With rev-vdW-DF2, we obtain for *HCOOH → *HCOO + *H on C6H6*-precovered Mo(321), 1.2 C6H6* nm⁻² (surface cell area 1.67 nm²) (remark: this method missed its lab check on clean surfaces' barriers; any barrier to entering the layer is left out) a transition-state energy referenced to the vapor-phase reactant of -1.34 eV.

With optB88-vdW//rev-vdW-DF2, we obtain for the reaction Rh(cod)(Cp)* → Rh(cyclo[CH2CH2CHCHCH2CHCHCH])(Cp)* + H* on Rh(211) precovered with 1.1 (Cp) per nm² (1.78 nm² cell, cod: 1,5-cyclooctadiene) (remark: the same calculation in rev-vdW-DF2 missed its lab check on clean surfaces' barriers) a transition-state energy referenced to the vapor-phase reactant of -1.78 eV and a ΔE_a,app (covered − clean), with gas-phase reference states of 0.78 eV.

Calculations on NH3(ads) → NH2(ads) + H(ads) on Ru(10-15) with 1.2 nm⁻² of preadsorbed 2,3-dimethylbutadiene (1.69 nm² cell, dmbd: 2,3-dimethylbutadiene) with optB88-vdW//rev-vdW-DF2 (remark: the same calculation in rev-vdW-DF2 missed its lab check on clean surfaces' barriers; any barrier to entering the layer is left out) yield a transition-state energy referenced to the vapor-phase reactant of -0.42 eV.

With RPBE//rev-vdW-DF2, we obtain for the reaction Ir(MeCp)(chd)* → Ir(chd)* + (MeCp)* on Ir(111) precovered with 5.6 CO per nm² (1.61 nm² cell, chd: 1,3-cyclohexadiene) (remark: any barrier to entering the layer is left out; DFT didn't follow the whole path) a transition-state energy referenced to the vapor-phase reactant of 2.40 eV.